Calculated properties

[LDA] hexagonal Ni3N: average DOS within approximately ±0.4 eV of the Fermi level = 0.724 states/eV per atom
[HSE06] ordered Ba1.5Ca0.5AuO2Cl in #6: GH = 15.79 GPa, VRH Young's modulus = 42.46 GPa, energy of mixing ΔE_mix (reference states: Ba2AuO2Cl and Ca2AuO2Cl, both in space group R-3m) = 27.31 meV atom⁻¹, Poisson's ratio νH in the Hill approximation = 0.344, longitudinal sound speed in the polycrystalline material = 3.448 km s⁻¹, speed of sound (shear waves, polycrystal) = 1.680 km s⁻¹
[MS-B86bl] Al2CaTe4, (100)-oriented film, about 12 Å thick, orientation given in the ordered crystal's axes, with selenium in place of the outermost tellurium: E_vac − E_CBM = 3.49 eV
[r2SCAN] Al2SrBa2As4 in #12, (010) surface plane, 4.2 Å thick: E_surf = 0.52 J/m²
[r2SCAN+D4] CdLiCsO2 in #2, (010) surface plane, 5.6 Å thick: calculated smallest valence-to-conduction band gap at the same k-point = 1.864 eV
[PBEsol] LaIr2Ga2 in P4/nmm, (100) surface, 8.5 Å film: average DOS within approximately ±0.2 eV of the Fermi level = 0.519 states/eV per atom
[AM05] PtW in #51: average DOS within approximately ±0.4 eV of the Fermi level = 0.621 states/eV per atom
[r2SCAN] ZnRu2Y3 in #123: ΔHf = -0.39 eV atom⁻¹
[SevenNet-0 (machine-learned potential)] TiCu4GeSe6 in #8: ΔHf = -0.41 eV atom⁻¹
[r2SCAN] FeCa4O5 in #87, (100) surface plane, 14.7 Å thick (remark: doubtful: the reference from which the result counts may be unsound): E_surf = 0.84 J/m²
[PBEsol] CaMg2Ir in Cmcm, (010) surface, 10.2 Å film (remark: doubtful): average DOS within approximately ±0.2 eV of the Fermi level = 0.492 states/eV per atom
[r2SCAN] MoP2 in #36, silver on the molybdenum site, x_Ag = 12.5%: length of lattice vector a = 3.180 Å, b-axis lattice constant = 11.31 Å, unit-cell edge length c = 5.048 Å, average distance from the dopant site to its 7 nearest neighbors = 2.621 Å, volume change per atom = 2.512 %
[r2SCAN] Fe3MnSe4 in #111 (remark: doubtful: the average over energy may be far from the value at the Fermi level itself, and can even change the other way): average DOS within approximately ±0.4 eV of the Fermi level = 0.495 states/eV per atom, spin polarization near the Fermi level = 11.30 %
[PBEsol] Y4O3 in #69 (remark: doubtful: it relaxed to a cell whose proportions differ from the given one's by over 8%): atomic volume = 15.9 Å3/atom
[PBEsol] CsGdS2 in R-3m, Ba substituting for Cs, 1 in 7: substitution energy = -0.43 eV
[PBEsol] AlGaZn2La in #44: ΔHf = -0.49 eV atom⁻¹